We ran DFT-r2SCAN on Ga3Nb2Zr3 [P6_3/mcm] and found that its bulk modulus is 137 GPa.